Calculated properties

Formula; Symmetry; Case; Method; Remark; Electron effective mass m* [m_e]
Cs2Cd2Cl3I3; P-4m2; -; PBEsol; doubtful: the gap is so narrow that the bands may be inverted; 0.15
yttrium orthoaluminate; Imma, orthorhombic; -0.75% [001] uniaxial strain; AM05; -; 0.79
ordered W0.25Mo0.75S1.5Se0.5; P-6m2, hexagonal; -; GFN1-xTB (tight binding); doubtful: it relaxed to a cell whose proportions differ from the given one's by over 8%; 0.81
Cd3ZnS4; Pm; on the lattice of Cd3ZnSe4; GLLB-SC; -; 0.16
ordered PbS0.75Se0.25; Pm, monoclinic; -; GLLB-SC; -; 0.20
strontium magnesium fluoride; P4/nmm, tetragonal; -; GLLB-SC; -; 0.61
In3GaAl2N6; Cm, monoclinic; under biaxial strain of +1.2% in the (001) plane; PBEsol; -; 0.13
MgCd5Se3Te3; P3m1, trigonal; -; r²SCAN+SOC; -; 0.12